Simulation summary

MgNb2N2 (space group R-3m), no spin / vdW-DF-cx / formation energy: -0.98 eV atom⁻¹
BeCuLaS₇Si₂ (space group P3₁, trigonal) / r2SCAN meta-GGA / formation energy: -1.08 eV atom⁻¹
NiRuTa₂ (space group Fm-3m, cubic) / r2SCAN meta-GGA / formation energy: -0.17 eV atom⁻¹
Al₅MoO₉ (space group P-3, trigonal) / r2SCAN meta-GGA / formation energy: -3.06 eV atom⁻¹
AlHf₆PtSb (space group P-6, hexagonal) / r2SCAN meta-GGA / formation energy: -0.60 eV atom⁻¹
chalcopyrite CaGeN₂ / r2SCAN meta-GGA / formation energy: -0.79 eV atom⁻¹
Y2InAs2 (space group P4/nmm) / r2SCAN meta-GGA / formation energy: -1.33 eV atom⁻¹
Mg₂NSc₂ (space group R-3m, rhombohedral) / vdW-DF-cx / formation energy: -0.86 eV atom⁻¹
CoHf₆Sb₂ (space group P-62m, hexagonal) / r2SCAN meta-GGA / formation energy: -0.51 eV atom⁻¹
corundum-type Ga₂O₃ / r2SCAN meta-GGA / formation energy: -2.07 eV atom⁻¹ [expt.: Ga2O3 (C2/m): formation enthalpy = -1089 kJ/mol (298.15 K)]
WO3 (space group Fd-3m) / r2SCAN meta-GGA / formation energy: -2.26 eV atom⁻¹ [expt.: WO3 (P21/c): formation enthalpy = -200.84 kcal/mol (298 K, yellow form)]
Ti6ZnAl (space group Fm-3m) / r2SCAN meta-GGA / formation energy: -0.20 eV atom⁻¹
In₂NSc₆ (space group Fm-3m, cubic) / r2SCAN meta-GGA / formation energy: -0.83 eV atom⁻¹
Al₃CoNi₂Y₃ (space group P-62m, hexagonal) / r2SCAN meta-GGA / formation energy: -0.50 eV atom⁻¹
rhombohedral AlLaO₃ (space group R-3c, rhombohedral) / r2SCAN meta-GGA / formation energy: -3.62 eV atom⁻¹ [expt.: formation enthalpy = -1801.6 kJ/mol (perovskite, 298 K)]
Al₂O₆Sr₃ (space group I4/mmm, tetragonal) / r2SCAN meta-GGA / formation energy: -3.17 eV atom⁻¹ [expt.: Al2O6Sr3 (Pa-3): formation enthalpy = -844.79 kcal/mol (298 K)]
Al₁₂LaO₁₉ (space group P6₃/mmc, hexagonal) / r2SCAN meta-GGA / formation energy: -3.25 eV atom⁻¹
Hg7CdInGa15O32 (space group R3m) / r²SCAN+rVV10 / formation energy: -1.65 eV atom⁻¹
La₃O₁₂Ti₄ (space group Pnma, orthorhombic) / r2SCAN meta-GGA / formation energy: -3.58 eV atom⁻¹
Os₃ScTiZr (space group I4/mmm, tetragonal) / r2SCAN meta-GGA / formation energy: -0.62 eV atom⁻¹
V4N (space group P3121) / r2SCAN meta-GGA / formation energy: -0.56 eV atom⁻¹
Al₂NSc₆ (space group Fm-3m, cubic) / r2SCAN meta-GGA / formation energy: -0.75 eV atom⁻¹
BeB12N2 (space group C2/c) / r²SCAN+rVV10 / formation energy: -0.52 eV atom⁻¹
epsilon-NbN (space group P63/mmc) / r2SCAN meta-GGA / formation energy: -1.33 eV atom⁻¹ [expt.: NbN (phase not stated): formation enthalpy = -59 kcal/mol (298 K)]
N₂TaZr (space group P6₃/mmc, hexagonal) / r2SCAN meta-GGA / formation energy: -1.51 eV atom⁻¹
Ta3WNiSi (space group Cmm2) / GGA-PBEsol / formation energy: -0.41 eV atom⁻¹
Ga2Ti7O6 (space group C2/m) / r2SCAN meta-GGA / formation energy: -2.35 eV atom⁻¹
RaAcFe2O5 (space group P4/mmm) / r2SCAN meta-GGA / formation energy: -2.46 eV atom⁻¹
AsCdFSr (space group P4/nmm, tetragonal) / r²SCAN+rVV10 / formation energy: -2.08 eV atom⁻¹
BiGaGe₇O₁₈ (space group P-1, triclinic) / r2SCAN meta-GGA / formation energy: -1.70 eV atom⁻¹
B₈C₄ScTi₃V₄W₄ (space group Pmm2, orthorhombic) / r2SCAN meta-GGA / formation energy: -0.74 eV atom⁻¹
HfInRh₂ (space group Fm-3m, cubic) / r2SCAN meta-GGA / formation energy: -0.85 eV atom⁻¹